A-type La2O3, N substitutional on O adjacent to an O vacancy (N(O)–V(O)), charge 0, spin 1/2, on the O site with 6 La at a mean 2.73 Å and the O site with 4 La at a mean 2.39 Å, about Cs symmetry, nucleus: La with 1 N at 2.33 Å and 5 O at 2.33 to 2.84 Å, 4.09 Å from the atom with the most spin, mean of 2 alike / DFT-HSE06 (remark: the isotropic part lacks core polarization) / smallest-magnitude principal value of the HFC tensor A(¹³⁹La): 89.3 MHz / middle eigenvalue of the ¹³⁹La hyperfine interaction tensor (ordered by absolute value): 90.6 MHz / largest-magnitude principal value of the HFC tensor A(¹³⁹La): 145 MHz
alpha-Al2O3 [R-3c], F on O's site next to La on Al's site, charge 0, spin 1/2, about C1 symmetry, nucleus: La with 9 O at 2.15 to 3.05 Å and 1 F at 2.22 Å, part of the defect, 3.09 Å from the atom with the most spin / DFT-HSE06 (remark: this charge is never the stable one; the isotropic part lacks core polarization) / smallest-magnitude principal value of the HFC tensor A(¹³⁹La): 319 MHz / middle eigenvalue of the ¹³⁹La hyperfine interaction tensor (ordered by absolute value): 329 MHz / largest-magnitude principal value of the HFC tensor A(¹³⁹La): 438 MHz